With GGA-PBEsol, we obtain for In5GaAlP7 (R3m) a me* of 0.09 m_0.

Calculations on PbZrO3 (Pbam) (+1% biaxial strain in the (001) plane) with r²SCAN yield a me* of 0.38 m_0.

Measurements on SiO2 (amorphous) find an electron mass of 0.5 m_e (film, tunnelling effective mass, thermally grown thin oxide, Fowler-Nordheim tunnelling). With HLE17, we obtain for silica (P212121) (biaxial ε∥ = +1%, (001) plane) a me* of 0.59 m_0.

Calculations on Sn2Sb2Te5 (P-3m1) with r2SCAN+rVV10 yield a me* of 0.09 m_0.